Computed values

PBEsol on HSE06 geometries run on monoclinic HfO2 (P21/c), Mg on Hf's site next to N on O's site, charge +2, spin 1/2, on the O site with 3 Hf at a mean 2.08 Å, about C1 symmetry finished: net spin magnetization summed over all Hf sites = 0.06 electrons, net spin magnetization summed over all Mg sites = 0.02 electrons, net spin magnetization summed over all N sites = 0.50 electrons, net spin magnetization summed over all O sites = 0.41 electrons